GGA-PBEsol predicts that a (110)-oriented AlCuIn surface [Fmmm] (8.8 Å film) has an electron work function of 4.03 eV.
GGA-PBEsol gives the (11-20) surface of HfTiN2 [P-6m2] (7.6 Å film) an electron work function of 3.92 eV.
DFT-LDA predicts that the (101) surface of Ta2Si [I4/mcm] (7.9 Å film) has an electron work function of 4.03 eV.
rev-vdW-DF2 gives a sheet of ZrTiSe4 an electron work function of 5.47 eV.
GGA-PBE gives a (001)-oriented Al9Ir2 surface [P21/c] (4.4 Å film) an electron work function of 4.41 eV.
GGA-PBEsol gives a (001)-oriented gamma-CuTi surface [P4/nmm] (11.8 Å film) an electron work function of 3.37 eV.
GGA-PBE predicts that the (100) surface of alpha-ZrSi [Pnma] (14.0 Å film) has an electron work function of 2.63 eV.
GGA-PBEsol gives a (0001)-oriented Ag surface [R-3m] (4.9 Å film) (remark: doubtful: the k-mesh, or the interpolation on it, may be too coarse) an electron work function of 4.59 eV. In experiments on Ag (Fm-3m), the work function is 4.26 eV (pure bulk).
GGA-PBEsol predicts that a bromine atom occupying a selenium lattice site (Br_Se) in a sheet of ordered InSe0.5S0.5 (1 in 9) (remark: doubtful) has an electron work function of 4.27 eV.
PW91 predicts that a (110)-oriented PbPdRuZn surface [P4mm] (11.4 Å film) has an electron work function of 4.39 eV.
GGA-PBEsol gives a (11-20)-oriented Au2MgPbSn2 surface [R3m] (4.6 Å film) an electron work function of 4.04 eV.
r²SCAN predicts that the (001) surface of C54 TiSi2 [Fddd] (12.8 Å film) has an electron work function of 3.65 eV. Experimentally, TiSi2 (Fddd) has a work function of 3.95 eV.
GGA-PBE predicts that a 2D sheet of CdI2-type PtSe2 (3 layers) has an electron work function of 4.58 eV.
GGA-PBEsol gives the (010) surface of In2GaSb2As [Imm2] (13.3 Å film) an electron work function of 4.47 eV.
r²SCAN predicts that a (100) slab of AsFeNa (about 8 Å thick (on the ordered crystal's own axes), with Ga for the outermost As) has an electron work function of 3.27 eV.
GGA-PBEsol gives a (100)-oriented GaPRu2 surface [P21] (9.5 Å film) an electron work function of 4.62 eV.
DFT-LDA predicts that a (001) slab of Ge2Mo (about 12 Å thick, with Al for the outermost Ge) has an electron work function of 3.63 eV.
PW91 predicts that the (100) surface of HfTiGe2Si2 [C2] (8.8 Å film) has an electron work function of 4.11 eV.
DFT-LDA gives a (010)-oriented CN2Ta3 surface [Amm2] (18.5 Å film) an electron work function of 4.55 eV.
r²SCAN predicts that a (010)-oriented Ge2NiPd surface [Pmc21] (6.0 Å film) has an electron work function of 4.18 eV.
PBE+D3(BJ) predicts that a 2D sheet of ClY [R-3m] (3 layers) has an electron work function of 4.76 eV.
GGA-PBEsol predicts that a (11-20)-oriented MoP2Zr surface [P-6m2] (4.9 Å film) has an electron work function of 4.09 eV.
GGA-PBE gives a (10-10)-oriented hcp Fe surface [P63/mmc] (4.3 Å film) (remark: doubtful) an electron work function of 4.88 eV. Experimentally, Fe (α, Im-3m) has a work function of 4.5 eV (thermionic).
GGA-PBE gives a (001)-oriented B1 NZr surface (13.8 Å film) an electron work function of 2.29 eV. In the lab, NZr (Fm-3m) shows a work function of 3.9 eV.